First-principles data

[HSE06 (relaxed in HSE06)] interstitial hydrogen in amorphous InGaZnO4 quenched at 3 K/ps (remark: a learned potential made the glass; not checked against measurements; the RPA puts such levels lower in energy): σ[ε(+1/-1)] over sites (q = -1: hydride only) = 0.15 eV
[HISS] interstitial H in a non-crystalline In-Ga-Zn mixed oxide (In:Ga:Zn = 5:1:3 by moles of metal) (remark: a learned potential made the glass; not checked against measurements): σ[ε(+1/-1)] over sites (q = -1: hydride only) = 0.22 eV